compound & system & theory & remark & mean O-Ga ICOHP (added O bonded to 3 Ga) [eV] & mean O-Ga bond order ICOBI (added O bonded to 3 Ga) \\
\hline
initially bare GaN(10-10), after replacing 2 N by 3 O at 2.0 places per nm² & surface unit cell of 0.99 nm² & r2SCAN+rVV10 & from a provisional projection & -5.50 & 0.58 \\